Computed values

Calculations on Si0.5Ge0.5(100)-(2×1) with H-capped dimers (one H per dimer atom) and adsorbed SO2 (molecular adsorption, coverage 0.82 nm⁻²) with r²SCAN+rVV10 (remark: one random arrangement of the alloy) yield a min. nonbonded d(S···H), S in adsorbate, H in surface of 2.44 Å and a largest S-O bond length change, adsorbed minus free molecule of 0.009 Å.
With r²SCAN+rVV10, we obtain for SO2 on a Si(100)-(2×1) slab whose dimer atoms each carry one H (molecular adsorption, coverage 0.85 nm⁻²) (remark: at best metastable, as a reacted form is lower in r2SCAN+rVV10) a min. nonbonded d(S···H), S in adsorbate, H in surface of 2.50 Å and a largest S-O bond length change, adsorbed minus free molecule of 0.007 Å.